Calculated properties

LDA (VWN) gives InP (-2% isotropic strain within the (110) plane) a computed E$_{gap}$ of 0.44 eV. In the lab, unstrained InP (F-43m) shows a band gap of 1.35 eV (300 K).